First-principles data

rocksalt vanadium monoxide in Fm-3m; r2SCAN+U; computed band-gap energy: 2.3 eV
Mg3Al2Si3O12 garnet; PET-OMAD, harmonic, on a structure that the potential relaxed and DFT didn't (remark: without LO-TO splitting); ω_max(Γ): 1030 cm^-1